First-principles data

SrZnSbI (R-3m, No. 166) was studied in r2SCAN+rVV10 shifted to the HSE06 gap, where its theoretical excess of the optical onset over the energy gap equals 0.79 eV, its optical absorption edge at 10 μm⁻¹ (direct transitions only) equals 2.49 eV, its 589 nm absorption coefficient due to k-conserving transitions equals 4.5 per μm and its ideal solar cell efficiency η (thickness L = 0.5 μm, direct absorption) equals 10.7 %.

TlThSe2Cl (P21/m, No. 11) was studied in r2SCAN+rVV10, where its theoretical bandgap equals 2.39 eV.

Within DFT (r2SCAN), Ir2VAl (P4/mmm) is found to have a theoretical band gap in the presence of spin-orbit coupling of 0.00 eV.

Within r2SCAN+U+rVV10, Tl4CrBr7 (C2/m, No. 12) is found to have a mean Bader atomic volume of thallium of 30.5 Å^3, a mean Bader atomic volume of chromium of 10.5 Å^3 and a mean Bader atomic volume of bromine of 35.1 Å^3.